Simulation summary

| formula | symmetry | case | method | remark | result |
|---|---|---|---|---|---|
| HfI4···CH3C(O)OH reactant complex on the gas-phase protonolysis pathway to Hf(CH3C(O)O)I3 + HI | - | spin singlet | PW6B95-D3(BJ)//ωB97X-D3(BJ) | not checked against measurements | enthalpy at 298 K relative to the separated reactants -78.1 kJ/mol |
| wurtzite AlN | P63mc | vanadium (V, which isn't a vacancy) on Al's site, charge -1, spin 3/2, about C1 symmetry, nucleus: Al with 4 N at 1.86 to 1.91 Å, 3.03 Å from the atom with the most spin | DD-PBE0 on HSE06 geometries | the isotropic part lacks core polarization | isotropic ²⁷Al hyperfine coupling a 4.79 MHz; axial ²⁷Al hyperfine coupling b (A∥ = a + 2b) 0.65 MHz |
| 4H-CSi | - | nearest-neighbor H_i–Be_Si pair, 4H polytype, charge 0, spin 1/2, on the quasi-cubic site of Si, about C1 symmetry, nucleus: Si with 4 C at 1.86 to 1.90 Å, 1.86 Å from the atom with the most spin | hybrid DFT (HSE06) | - | net spin on the atom (in its Voronoi cell) -0.001 electrons; net s spin on the atom (in its PAW sphere) -0.002 electrons; net p spin on the atom (in its PAW sphere) -0.005 electrons; net d spin on the atom (in its PAW sphere) 0.006 electrons |
| anatase O2Ti | I4_1/amd | point defect Mn_Ti, net magnetization 2 μB (q = +1), 3 μB (q = 0) | DD-r2SCAN | the same atoms are lower as another defect; the spin is unsure; may be a broken-symmetry spin state; the host also self-traps holes; from an extrapolated curve; such barriers missed their lab check, and real ones can be far lower | classical capture barrier from the configuration-coordinate curves (hole capture at charge 0) 0.02 eV; Marcus capture barrier (hole capture at charge 0) 0.03 eV |
| bare monoclinic HfO2(-111) | - | Ta atom (in C8H24N4Ta; bonded to 4 N, and to 2 O of the surface) of the adsorbed product of the step Ta(NMe2)5 → Ta(NMe2)4* + NMe2*, coverage 0.76 per nm² | r2SCAN+rVV10 | the product may have lower forms | shortest bond length Ta-N 1.99 Å; longest bond length Ta-N 2.18 Å; shortest bond length Ta-O (to the surface) 1.98 Å; longest bond length Ta-O (to the surface) 2.17 Å; height above the adsorbate-free surface's top heavy atom 1.5 Å |
| TiTaN2 | I41/amd | Ga on Ta's site, an ordered alloy | PBEsol on r2SCAN geometries | not checked against measurements | solution energy (against bulk Ga and bulk Ta) 2.73 eV |
| reconstructed F-terminated a-SiO2 surface | - | recoil ejection of SiF from the surface, COM kick to SiF along the outward normal, E_recoil = 23.14 eV, 3 Si-O bonds to slab, group's Si at depth 1.22 Å from topmost atom, A_cell = 1.45 nm², T = 0 K, one run | r2SCAN molecular dynamics | a learned potential made the glass | angle of its flight from the normal (as the SiFO comes clear) 47 degrees; kinetic energy of its lateral motion (as the SiFO comes clear) 0.97 eV; kinetic energy of its rotation and vibration (as the SiFO comes clear) 1.70 eV; kinetic energy of the slab (as the SiFO comes clear) 5.97 eV; largest displacement in the slab (as the SiFO comes clear) 1.60 Å |
| clean (110) facet of rutile-structured SnO2 | - | reaction Sn* + iPrOH(g) → Sn(OiPr)* + H* (on O) at a top Sn atom (originally bonded to 5 O), 1.29 nm² surface cell | rev-vdW-DF2//r2SCAN+rVV10 | not checked against measurements; a state may be metastable; sensitive to the slab's thickness | reaction energy of the ligand's uptake -1.87 eV |
| amorphous SiCN:H with a hydrogen content of 21 at.% (simulation cell Si46N32C26H28) | - | reaction Si-C + H2 → Si-H + H-C of one molecule with one Si-C bond, scission of a representative 1.91 Å bond, with 2 N and 2 C around the attacked silicon and 1 H and 3 Si around the leaving carbon, whose other bonds lie 97°, 112° and 127° from it | r2SCAN+rVV10 | barely checked against measurements; the glass is a bond-switching model; other bonds change too; this glass's gap and easiest reactions may be those of defects; probably about 0.2 eV too low, to judge by coupled cluster on molecules | transition-state energy (relative to the free gas and the empty glass) 2.68 eV; activation barrier (from the molecule's lowest state beside the bond) 2.74 eV |
| amorphous gallium-zinc oxide (1:1 Ga:Zn) | - | Zn atom (bonded to 4 O; 3.67 Å from the defect) at interstitial H (charge -1; as a hydroxyl; nearest metals Ga at 2.5 Å, Zn at 2.6 Å, Zn at 2.7 Å, Ga at 2.7 Å and Ga at 3.6 Å) | HSE06 on r2SCAN geometries | such values missed their lab check; a learned potential made the glass; metals trap two of the electrons; includes a lasting rearrangement of the glass | quadrupole coupling C_Q of ⁶⁷Zn -14.6 MHz |
| interstitial H beneath the Ni-terminated (100) surface of δ-Ni2Si | - | axes b < a < c, weakest-bound H of an adlayer of 9.6 atoms/nm² (5 per cell) moved below the surface to its most stable site 2.15 to 4.3 Å deep, other H atoms left on the surface | r2SCAN+rVV10 on rescaled rev-vdW-DF2 geometries | the same calculation in rev-vdW-DF2 missed its lab check on pure metals; reference state: metastable, as a structure with two adatoms bonded lies lower | energy relative to H on the surface 1.15 eV |
| ZrSiO4 in non-crystalline form | - | reaction Si-O + H2 → Si-H + H-O of one molecule with one Si-O bond, at a typical Si–O–Si linkage of 120°, breaking bond 1.64 Å, target Si bonded to 4 O, leaving O to 2 Si | rev-vdW-DF2 on r2SCAN+rVV10 geometries | not checked against measurements; a learned potential made the glass; the search is unsure in glasses with a metal | energy of the molecule beside the bond before it reacts (relative to the free gas and the empty glass) 0.11 eV |
| In2Te3 bilayer of the α-In2Se3 type, fourfold faces on the outside, going from AbBcA BaCcB to AbBcA CbAaC stacking by sliding | - | sites labeled bottom to top, uppercase for anions and lowercase for cations | DFT (LDA) | the same calculation in r2SCAN+rVV10 missed its lab check; a layer's own planes slip at some shifts, so it may keep its form only by symmetry | width of a shear domain wall (Frenkel-Kontorova model) 2.54 nm |
| AlN:Zn,Si (16.7 and 16.7 cat%, respectively), layered hexagonal structure with the layers fixed flat | - | ε_xx = ε_yy = 0% referred to the wurtzite phase's (0001) plane, one SQS realization, Al32Zn8Si8N48 | r2SCAN+rVV10 | not checked against measurements | energy relative to the wurtzite film 509.5 meV per formula unit |
| B-doped silica glass with B/Si = 4/15 (simulated as Si30B8O72) | - | one NH3 molecule | transition-state theory on rev-vdW-DF2 on r2SCAN+rVV10 geometries | not checked against measurements; the glass is a bond-switching model; uncertain by an order of magnitude or more; a real film may be far more permeable; in some cells a lower path may be missing | log10 of the permeability in mol/(m s Pa) (dilute gas, 200 °C, median over 5 cells) -23.7; log10 of the permeability in mol/(m s Pa) (dilute gas, 400 °C, median over 5 cells) -21.2; log10 of the permeability in mol/(m s Pa) (dilute gas, 900 °C, median over 5 cells) -18.6 |
| Si-terminated HfSi(210) (lattice constants b < c < a) with adsorbed HF | - | - | r2SCAN+rVV10//rev-vdW-DF2 | the same calculation in rev-vdW-DF2 missed its lab check on binding energies | harmonic free energy of adsorption at 10 Pa (200 °C) 0.27 eV; harmonic free energy of adsorption at 10 Pa (300 °C) 0.48 eV; harmonic free energy of adsorption at 10 Pa (400 °C) 0.70 eV |
| CH3Cl adsorbed on tetragonal MoSi2(110) with mixed Mo/Si termination | - | - | RPBE//rev-vdW-DF2 | the same calculation in rev-vdW-DF2 missed its lab check | adsorption energy (negative if bound) -0.11 eV; formation energy (against CH4(g), HCl(g) and H2(g)) 0.82 eV |
| S3SeZn4 | P-43m | point defect Ir_Zn, ordered alloy | hybrid DFT (HSE06) | spin-orbit coupling matters here, and is left out; less sure for a partly filled d or f shell; a charge may not be stable; the host's gap may be too narrow | transition level above valence band (+2/+1) 0.30 eV; transition level below conduction band (+2/+1) 2.74 eV; transition level above valence band (-1/-2) 2.96 eV; transition level below conduction band (-1/-2) 0.08 eV |
| Si2CN4 | Aea2 | Fe on Si's site | r2SCAN with HSE06 band edges | such peaks were too low in GaN; this method missed its lab check on levels | emission peak if radiative (hole capture at charge -2) 3.55 eV |
| bare α-Al2O3 (0001) substrate | - | W atom (in Cl2OW; bonded to O and 2 Cl, and to 2 O of the surface) of reacted WOCl4 (split into Cl2OW (on Al and O) and 2 × Cl (on Al)), coverage 0.73 × 10¹⁴ cm⁻² | r2SCAN ΔSCF on r2SCAN+rVV10 geometries | not checked against measurements; other products may be lower; less sure for a transition metal in a compound | initial-state part of the W 4f7/2 shift (relative to W bonded to O and 4 Cl in gaseous WOCl4) -1.17 eV |
| the reaction HCOOH* → CHOH* + O* on Ir(211) precovered with 1.6 acac per nm² | - | 1.82 nm² cell, acac: acetylacetonate | harmonic transition-state theory on r2SCAN+rVV10//rev-vdW-DF2 | the same calculation in rev-vdW-DF2 missed its lab check on clean surfaces' barriers; the layer rearranges into a lower form than its reference; the layer has a lower arrangement that the search missed; counts from the reactant's rearranged layer; the top may be too high, as its layer is in a higher form than the reactant's; the search may have missed a lower arrangement of the layer | log10 of the forward rate constant in s⁻¹ (200 °C) 3.6; log10 of the forward rate constant in s⁻¹ (300 °C) 5.0; log10 of the forward rate constant in s⁻¹ (400 °C) 6.0 |
| exchange reaction C2H2O4 + [WO2(C2HO4)(C2O4)(H2O)]⁻ ⇌ H2O + [WO(C2HO4)(C2O4)2(H2O)]⁻ in aq. solution | - | ligand, in any protonation state: oxalate | r2SCAN-D4/SMD//B3LYP-D4 with 12 explicit outer waters | not checked against measurements, and ωB97M-V/SMD's mean absolute error on binding constants is 2.5 log units; a species may have a lower form | log10 of the equilibrium constant at 25 °C 1.0 |
| Al2Pt | Fm-3m | fluorite-type structure, at 4 GPa hydrostatic pressure, shear on (001) along [110] with other stresses relaxed, stress and strain relative to the pressurized state | RPBE | past the first instability in r2SCAN | true shear stress (at 29.8% shear strain) 7.35 GPa; true shear stress (at 31.5% shear strain) 7.40 GPa |
| interstitial O in amorphous In-Ga oxide (In:Ga = 2:1) | - | at a site where it rests at charge 0 as a peroxide ion, with O bonded to Ga at 2.14 Å, In at 2.24 Å, In at 2.44 Å, and O bonded to Ga at 2.05 Å, In at 2.23 Å, In at 2.40 Å, In at 2.63 Å, Fermi level at the conduction band minimum, against ½O2 | DD-PBE0 | a learned potential made the glass; not checked against measurements, and a related check on crystals missed; one site in one model | formation energy (charge -2) -2.03 eV |